Simulation summary

calcium tin selenide CaSnSe₂ (No. 123), (210) surface by r2SCAN+rVV10 => surface energy γ 0.55 J m⁻²
AlSbO4 (P-421m) by r²SCAN => total magnetic moment per atom 0.00 μB/atom
Al2 O6 Te1 (No. 136) by r2SCAN+rVV10 => heat of formation -2.45 eV/atom
palladium ruthenium oxide PdRuO₄ (No. 65) by r²SCAN => total magnetic moment per atom 0.00 μB/atom
Mo8AlSi15 (P4mm) by r²SCAN => total magnetic moment per atom 0.00 μB/atom
Ca15Ge8SiO32 (P1) by r²SCAN => energy relative to the most stable decomposition products 34 meV per atom
cherepanovite (rhodium monoarsenide), (210) surface by r2SCAN+rVV10 => surface energy γ 1.20 J m⁻²
gadolinium magnesium hafnium oxide Gd₂MgHfO₆ (No. 14) by r²SCAN => total magnetic moment per atom 0.00 μB/atom
alpha-strontium manganese trioxide (No. 194) by r2SCAN+U => elastic shear modulus 82 GPa, Young's modulus 205 GPa
cesium lanthanum silicide CsLaSi₄ (No. 164) by r²SCAN => crystallographic density Dx 4.13 g cm⁻³, atomization energy per atom 4.21 eV/atom, D(EF) 0.198 per eV per atom
Hf₂₉Sn₁₈ intermetallic (No. 155), without spin polarization by r²SCAN => volume 22.1 Å³ per atom
N2 Po1 Zr2 (No. 137) by r2SCANh => calculated min. direct gap 1.19 eV, calculated electronic band gap Eg with SOC included 0.58 eV, crystallographic density Dx 6.90 g cm⁻³, energy relative to the most stable decomposition products 19 meV per atom
Bi1 Cl1 S13 Ti6 (No. 146), anion: S by HSE06+D3 => energy change on hydrolysis to give H₂S -0.21 eV per H₂O
barium hafnium titanium nitride Ba₃HfTi₂N₆ (No. 129) by r²SCAN => heat of formation -1.53 eV/atom
dilead trioxide (No. 14) by r²SCAN => ionisation energy of a hydrogen-like donor 74.4 meV, effective Bohr radius of a hydrogenic donor 3.9 Å, static relative permittivity εr screening a point charge 25.6
Rb3As2Br9 (P-3m1), Se on Br's site by r2SCAN+rVV10 => acceptor-related photoluminescence bandwidth (room temperature) 0.50 eV, defect electron-phonon coupling strength (Huang-Rhys S) 46.3
potassium zinc zirconium sulfide K₂Zn₂ZrS₅ (No. 36) by HSE => calculated min. direct gap 2.54 eV, calculated electronic band gap Eg with SOC included 2.52 eV
NiMo17S36 (Amm2) by HSE06+D3 => heat of formation -0.88 eV/atom
FePd₅ intermetallic (No. 65) by r²SCAN => elastic shear modulus 66 GPa, Young's modulus 177 GPa
strontium magnesium telluride SrMgTe₂ (No. 164) by r2SCAN+rVV10 => crystallographic density Dx 4.87 g cm⁻³, energy relative to the most stable decomposition products 67 meV per atom, atomization energy per atom 3.66 eV/atom
Li₈Sr intermetallic (No. 139), (310) surface by r²SCAN (remark: perhaps lowered by a distortion) => surface energy γ 0.41 J m⁻²
osmium gallium silicide Os₅Ga₂Si₆ (No. 98), (001) surface by r2SCAN+rVV10 => IP 4.88 eV
Fe₆CoZn intermetallic (No. 123) by r²SCAN => crystallographic density Dx 8.05 g cm⁻³, energy relative to the most stable decomposition products 26 meV per atom, atomization energy per atom 4.32 eV/atom, D(EF) 0.43 per eV per atom
F6 Ge1 Hg1 (No. 148) by r²SCAN => bulk modulus B 28 GPa